DFT results

| crystal | case | theory | remark | Arrhenius activation energy in the forward direction at 250 °C [eV] | log10 of the forward reaction rate constant in s⁻¹, T = 250 °C |
|---|---|---|---|---|---|
| amorphous SiO2 with 4.1 OH per nm² | reaction C2F3O2* + H* → CF3COOH at a full inhibitor layer of CF3COOH (bound by CF3COOH + OH* → C2O2F3* + H2O; 3.4 per nm²), 1.45 nm² cell | transition-state theory on HSE06-D3(BJ)//r2SCAN+rVV10 | r2SCAN+rVV10 missed its lab check on layers' densities and losses; a lower path may exist; one patch of a glass that a learned potential made; the products lie above the transition state; the slab has a lower form | 0.59 | 6.5 |